According to rev-vdW-DF2//r2SCAN+rVV10, isopropoxodimethylaluminium adsorbed on a full inhibitor layer of acetic acid (bound by AcOH → C2H3O2* + ½ H2; 7.4 per nm²) on pristine W(110) (1.48 nm² cell) (remark: not checked against measurements) has a molecular adsorption energy (negative if bound) of -1.26 eV.

According to optB88-vdW//r2SCAN+rVV10, RuO4 adsorbed on a full inhibitor layer of (dimethylamino)trimethylsilane (bound by SiMe3(NMe2) + H* → SiC3H9* + C2H7N; 2.8 per nm²) on amorphous SiO2 film surface with an areal OH density of 4.1/nm² (1.45 nm² cell) (remark: not checked against measurements; one patch of a glass that a learned potential made; the slab has a lower form) has a molecular adsorption energy (negative if bound) of -0.43 eV.

At the HSE06-D3(BJ)//r2SCAN+rVV10 level, C6H6 adsorbed on amorphous Si3N4 with 4.3 NH2 and 4.3 NH per nm² (1.16 nm² cell) (remark: not checked against measurements; one patch of a glass that a learned potential made; the slab has a lower form) shows a molecular adsorption energy (negative if bound) of -0.63 eV.

At the rev-vdW-DF2//r2SCAN+rVV10 level, HfCl4 adsorbed on a full inhibitor layer of hexafluoroacetylacetone (enol) (bound by Hhfac → C5HO2F6* + ½ H2; 2.5 per nm²), less one molecule per cell, on bare Ru(0001) (1.57 nm² cell) (remark: not checked against measurements) shows a molecular adsorption energy (negative if bound) of -2.42 eV.

According to ωB97M-V//r2SCAN+rVV10, aniline adsorbed on amorphous Al2O3 film surface with an areal OH density of 7.2/nm² (1.11 nm² cell) (remark: not checked against measurements; one patch of a glass that a learned potential made; the slab has a lower form) has a molecular adsorption energy (negative if bound) of -1.55 eV.